Computed values

InGaZnO4 (P2/m), interstitial F, Ga and Zn ordered in rows, charge +2, spin 3/2, about Cs symmetry, nucleus: O with 2 Ga at 1.82 to 2.10 Å and 2 Zn at 2.14 to 2.17 Å, 2.32 Å from the atom with the most spin / HSE06 hybrid DFT / net p spin on the atom (in its PAW sphere) 0.285 electrons
O_i defect in amorphous In-Ga oxide, cation ratio In:Ga = 1:5, site optimized at q = 0 to a peroxide unit, with Ga neighbors 1.91 and 2.04 Å from one O and 2.08 and 2.21 Å from the other / DD-PBE0 (remark: a learned potential made the glass; not checked against measurements, and a related check on crystals missed; a single hole may be bound too weakly; one site in one model; includes a lasting rearrangement of the glass) / effective correlation energy U -0.68 eV
otherwise H-covered GaN(0001), reaction C2H5* → H* + C2H4(g) (β-hydride elimination; the group's β H atom goes to a surface Ga atom that is two bonds from its site) at two neighbouring top atoms (Ga-C2H5 and Ga-H), H on three top atoms in four, 1.05 nm² cell / transition-state theory on ωB97M-V//r²SCAN+rVV10 (remark: not checked against measurements; the products lie above the transition state) / log10 of the rate constant of crossing the barrier in s⁻¹ (700 °C) 7.3 / log10 of the rate constant of crossing the barrier in s⁻¹ (900 °C) 8.3 / log10 of the rate constant of crossing the barrier in s⁻¹ (1100 °C) 9.0
reaction CH3OO(g) → O2(g) + CH3(g), parent molecule: methylperoxyl radical / CCSD(T)//ωB97X-D3(BJ) (remark: not checked against measurements) / bond dissociation energy at 0 K 1.29 eV
3C-SiC (F-43m) with Al on 3.7% of the C sites (1.8×10²¹ cm⁻³), periodic array of neutral dopants, at the undoped r2SCAN lattice, no spin-orbit coupling / r2SCAN meta-GGA (remark: not checked against measurements) / magnetic moment per dopant 0.95 μB / magnetic moment on Al 0.14 μB / magnetic moment on Al's neighbors 0.20 μB
HNCO adsorbed on silanol-terminated α-cristobalite SiO2(101), 4.9 single (non-geminal) silanols per nm², adsorbed as the whole molecule, 0.61 per square nanometre / ωB97M-V//r²SCAN+rVV10 (remark: the same calculation in r2SCAN+rVV10 missed its lab check; at best metastable, as a reacted form is lower in r2SCAN+rVV10) / adsorption energy (negative if bound) -0.54 eV
a-InZnO (In:Zn = 1:3), Zn atom (bonded to 4 O; 2.86 Å from the defect) at an O vacancy (charge 0; the missing O was bonded to 3 In and 1 Zn; nearest metals In at 2.0 Å, In at 2.0 Å, In at 2.7 Å, Zn at 2.7 Å and Zn at 2.9 Å) / r2SCAN meta-GGA (remark: not checked against measurements; a learned potential made the glass; it may ionize in a larger cell; with the core hole its sign may differ) / initial-state Zn 1s binding-energy shift (relative to its element's mean in the defect-free film) 0.47 eV / initial-state Zn 1s binding-energy shift (relative to the same atom without the defect) 0.01 eV
HfSiO4 (I4_1/amd), P_Si, charge -2, spin 1/2, about C1 symmetry, nucleus: Hf with 8 O at 2.03 to 2.29 Å, 3.47 Å from the atom with the most spin / r²SCAN on HSE06 geometries (remark: this charge is never the stable one) / net spin on the atom (in its Voronoi cell) 0.005 electrons